{"compound": "InGaZnO4 (amorphous)", "system": "O atom (bonded to 3 Ga; to 1 In and 2 Ga without the defect; 3.24 Å from the defect) at interstitial H (charge -1; as a hydroxyl; nearest metals In at 2.6 Å, Zn at 2.6 Å, Ga at 2.7 Å, Ga at 2.8 Å and In at 3.0 Å)", "method": "r²SCAN", "remark": "such values missed their lab check; a learned potential made the glass; metals trap two of the electrons, and in HSE06 such forms are almost never as stable as charge +1; includes a lasting rearrangement of the glass", "quadrupole coupling C_Q of ¹⁷O [MHz]": 5.19, "field-gradient asymmetry η": 0.85}